## non-crystalline In-Zn oxide of metal composition In:Zn = 1:3, H atom (neighbours Zn at 1.76 Å (which has 4 O), Zn at 1.80 Å (4 O); nearest O at 2.29 and 2.41 Å) with the most spin in its sphere at interstitial H (charge 0; as H on metal; nearest metals Zn at 1.8 Å, Zn at 1.8 Å, Zn at 2.4 Å, Zn at 3.0 Å and Zn at 3.1 Å)
LAK on r²SCAN geometries results
remark: a learned potential made the glass; the structure isn't a minimum in HSE06; this form is never the stable one in HSE06
¹H isotropic hyperfine coupling constant: 669 MHz
principal ¹H hyperfine coupling constant of least magnitude: 666 MHz
intermediate-magnitude principal value of the ¹H hyperfine tensor: 668 MHz
principal value of A(¹H) with the largest magnitude: 672 MHz

## a-InGaZnO (In:Ga:Zn = 3:1:2), H atom (neighbours Zn at 1.68 Å (which has 3 O), Zn at 1.79 Å (4 O); nearest O at 2.58 and 2.59 Å) at interstitial H (charge 0; as H on metal; nearest metals Zn at 1.7 Å, Zn at 1.8 Å, Zn at 3.0 Å, In at 3.6 Å and In at 3.7 Å)
r2SCAN results
remark: a learned potential made the glass; the structure isn't a minimum in HSE06; this form is never the stable one in HSE06
¹H isotropic hyperfine coupling constant: 326 MHz
principal ¹H hyperfine coupling constant of least magnitude: 323 MHz
intermediate-magnitude principal value of the ¹H hyperfine tensor: 325 MHz
principal value of A(¹H) with the largest magnitude: 329 MHz

## a-InGaZnO (In:Ga:Zn = 1:1:2), H atom (neighbours Zn at 1.69 Å (which has 3 O), Zn at 1.75 Å (4 O); nearest O at 2.57 and 2.82 Å) at an O vacancy holding one H (charge 0; as H on metal; the missing O was bonded to 1 In and 2 Zn; nearest metals In at 1.6 Å, Zn at 2.2 Å, Zn at 2.4 Å, Zn at 3.1 Å and Ga at 3.4 Å)
HSE06 on r²SCAN geometries results
remark: not checked against measurements; a learned potential made the glass; it may ionize in a larger cell; this form is never the stable one in HSE06
¹H isotropic hyperfine coupling constant: 9.7 MHz
principal ¹H hyperfine coupling constant of least magnitude: 8.8 MHz
intermediate-magnitude principal value of the ¹H hyperfine tensor: 9.3 MHz
principal value of A(¹H) with the largest magnitude: 10.9 MHz

## non-crystalline In-Zn oxide of metal composition In:Zn = 1:2, H atom (neighbours Zn at 1.64 Å (which has 3 O), Zn at 1.69 Å (3 O); nearest O at 2.67 and 2.79 Å) at an O vacancy holding one H (charge 0; as H on metal; the missing O was bonded to 4 Zn; nearest metals Zn at 1.7 Å, Zn at 1.8 Å, Zn at 2.3 Å, Zn at 3.2 Å and Zn at 3.4 Å)
LAK on r²SCAN geometries results
remark: not checked against measurements; a learned potential made the glass; this form is never the stable one in HSE06
¹H isotropic hyperfine coupling constant: 9.1 MHz
principal ¹H hyperfine coupling constant of least magnitude: 7.7 MHz
intermediate-magnitude principal value of the ¹H hyperfine tensor: 8.3 MHz
principal value of A(¹H) with the largest magnitude: 11.2 MHz

## underdense amorphous InGaZnO4 of density 5.53 g/cm³, H atom (neighbours Ga at 1.58 Å (which has 3 O), In at 2.13 Å (4 O); nearest O at 2.59 and 2.79 Å) at an O vacancy holding one H (charge 0; as H on metal; the missing O was bonded to 1 In and 2 Ga; nearest metals Ga at 1.7 Å, In at 2.3 Å, Ga at 2.5 Å, Ga at 3.5 Å and Zn at 3.6 Å)
r2SCAN results
remark: not checked against measurements; a learned potential made the glass; it may ionize in a larger cell; this form is never the stable one in HSE06
¹H isotropic hyperfine coupling constant: 55.2 MHz
principal ¹H hyperfine coupling constant of least magnitude: 51.8 MHz
intermediate-magnitude principal value of the ¹H hyperfine tensor: 53.0 MHz
principal value of A(¹H) with the largest magnitude: 60.7 MHz

## a-InGaZnO (In:Ga:Zn = 2:1:1), H atom (neighbours Zn at 1.63 Å (which has 3 O), In at 2.09 Å (5 O); nearest O at 2.24 and 2.50 Å; H at 1.94 Å) with the most spin in its sphere at an O vacancy holding two H (charge +1; as two H on metals; the missing O was bonded to 1 In, 1 Ga and 1 Zn; nearest metals Zn at 1.7 Å, Ga at 2.0 Å, In at 2.3 Å, Ga at 2.8 Å and Zn at 3.6 Å)
HSE06 on r²SCAN geometries results
remark: a learned potential made the glass; the structure isn't a minimum in HSE06; this form is never the stable one in HSE06
¹H isotropic hyperfine coupling constant: 707 MHz
principal ¹H hyperfine coupling constant of least magnitude: 702 MHz
intermediate-magnitude principal value of the ¹H hyperfine tensor: 709 MHz
principal value of A(¹H) with the largest magnitude: 711 MHz

## a-InGaZnO (In:Ga:Zn = 1:2:1), H atom (neighbours Ga at 1.60 Å (which has 3 O), Ga at 2.20 Å (3 O), In at 2.23 Å (4 O); nearest O at 2.65 and 2.69 Å) at an O vacancy holding one H (charge 0; as H on metal; the missing O was bonded to 1 In, 2 Ga and 1 Zn; nearest metals Ga at 1.7 Å, In at 1.8 Å, Ga at 2.1 Å, Zn at 2.6 Å and Zn at 3.6 Å)
HSE06 on r²SCAN geometries results
remark: not checked against measurements; a learned potential made the glass; this form is never the stable one in HSE06
¹H isotropic hyperfine coupling constant: 114 MHz
principal ¹H hyperfine coupling constant of least magnitude: 105 MHz
intermediate-magnitude principal value of the ¹H hyperfine tensor: 107 MHz
principal value of A(¹H) with the largest magnitude: 130 MHz

## amorphous In-Zn oxide (In:Zn = 1:1), H that isn't a hydroxyl's at interstitial H (charge 0; with a neutral H atom or a hole on O)
LAK on r²SCAN geometries results
remark: a learned potential made the glass; such forms are almost never the stable ones; most sites ionize in HSE06
mean ¹H A_iso over 10 sites: 655 MHz
¹H isotropic hyperfine coupling a_iso (lowest of 10 sites): 438 MHz
maximum isotropic ¹H hyperfine coupling constant over 10 sites: 798 MHz
standard deviation (1σ) of the ¹H isotropic hyperfine coupling constant over 10 sites: 130 MHz